Simulation summary

Compound  Space group  Case  Theory  Computed band gap [eV]  lab value
Si-III  -  at a pressure of 3 GPa  LDA (VWN)  0.00  Si (BC8, Ia-3) at ambient pressure: band gap = 0.03 eV (direct)
Cu2MgSe2SiTe2  Fmm2  -  PBEsol  0.52  -
HfO4Zr  Pmn2_1  -  HSE06  4.66  -
AuHg2InTe4  I-42m  -  r2SCAN  0.00  -